First-principles data

r2SCAN+rVV10 gives the TaCl₅ adsorption complex on clean Ti(0001) (coverage 0.84 per nm², intact) (remark: the slab's magnetism is unchecked; the slab's magnetism is probably much exaggerated; at best metastable, as a reacted form is lower in r2SCAN+rVV10) a shortest bond length between an Ta atom of the adsorbate and an Ti atom of the surface of 2.58 Å, a shortest bond length between an Cl atom of the adsorbate and an Ti atom of the surface of 2.48 Å and a largest change in Ta-Cl bond length on adsorption of 0.329 Å.